DFT results

DFT-LDA gives cesium hydrogen fluoride [R-3m] a calculated min. direct gap of 6.351 eV.

MACE-MPA-0 (machine-learned potential) gives CrMoV2 [#225] (+0.75% uniaxial strain parallel to [110]) (remark: without LO-TO splitting) a maximum zone-center phonon frequency (no LO-TO splitting) of 263 cm^-1.

DFT-LDA predicts that ordered Cd$_{0.25}$Hg$_{0.75}$Te$_{0.5}$Se$_{0.5}$ [C2] has a volume per atom of 31 Å3/atom.

r2SCAN-L gives Sc6O [P-31m] a volume per atom of 21 Å3/atom.

MACE-MPA-0 (machine-learned potential) predicts that Ti6InSn [P-6m2] has a volume per atom of 18 Å3/atom.

PBEsol+SOC predicts that MnIrCaSi$_2$ [I-4m2] has a mean density of states in a window of roughly ±0.2 eV centred on E$_F$ of 0.403 states/eV per atom, a highest spin magnetic moment among all atomic sites of 2.511 μ_B and a highest atom-resolved orbital moment m$_L$ in absolute value of 0.078 μ_B.

r2SCAN meta-GGA predicts that Mg$_3$PCl$_3$ [Pm] has a cell length a of 6.589 Å, a unit-cell parameter b of 4.184 Å, a cell length c of 6.936 Å, a ρ of 1.826 g/cc, an average nearest-neighbor distance of 2.426 Å and a β (conventional cell) of 90.87 deg.

r2SCAN meta-GGA predicts that CuAu-I ordered In$_{0.5}$Ga$_{0.5}$As [P-4m2] (+2% uniaxial strain along [001]) has a calculated VBM–CBM gap of 0.2 eV. Experiment gives unstrained In0.5Ga0.5As (alloy, F-43m) a band gap of 0.81 eV.